First-principles data

formula & space group & system & functional & calculated bandgap [eV] & expt. \\
\hline
rhombohedral ordered ZnSe0.5Te0.5 & R3m, no. 160 & (11-20) surface plane, 8.3 Å film & HSE06@PBE & 2.62 & bulk ZnSe0.5Te0.5 (alloy, F-43m): band gap 2.3 eV \\